ordered Hf$_{0.75}$Ti$_{0.25}$NiSn (P$\bar{4}$3m)
functional: PET-OMAD-S (machine-learned potential)
aggregate shear-wave velocity V$_{S}$: 2.645 km/s
elastic Debye temperature θ$_{D}$: 333.8 K

ordered Mg$_{0.5}$Zn$_{0.5}$O (P4/mmm)
functional: DFT (PBEsol)
aggregate shear-wave velocity V$_{S}$: 4.272 km/s
elastic Debye temperature θ$_{D}$: 666.6 K

fluorite-type ScH$_{2}$
functional: DFT (PBEsol)
remark: doubtful
aggregate shear-wave velocity V$_{S}$: 4.859 km/s
elastic Debye temperature θ$_{D}$: 775.4 K

Ag$_{3}$RbCl$_{4}$ (Pm$\bar{3}$m)
functional: DFT-LDA
aggregate shear-wave velocity V$_{S}$: 1.523 km/s
elastic Debye temperature θ$_{D}$: 182.5 K